Calculated properties

Crystal & System & Functional & Remark & Result \\
\hline
amorphous gallium-zinc oxide (1:5 Ga:Zn) & Zn atom (neighbours O at 2.00, 2.01, 2.02 and 2.16 Å; H at 1.77 Å; nearest metal Zn at 2.92 Å; 1.77 Å from the defect) at interstitial H (charge -1; as H on metal; nearest metals Zn at 1.8 Å, Zn at 1.8 Å, Zn at 2.6 Å, Zn at 2.8 Å and Zn at 2.8 Å) & HSE06 on r2SCAN geometries & such values missed their lab check; a learned potential made the glass; usually not the lowest form at this charge & ⁶⁷Zn quadrupole coupling constant (C_Q) -4.1 MHz; EFG asymmetry parameter η 0.54 \\
a-InGaZnO (In:Ga:Zn = 1:3:6) & Zn atom (bonded to 4 O at 1.90 to 2.04 Å), no defects, quench #5 & HSE06 on r2SCAN geometries & such values missed their lab check; a learned potential made the glass & ⁶⁷Zn quadrupole coupling constant (C_Q) -19.9 MHz \\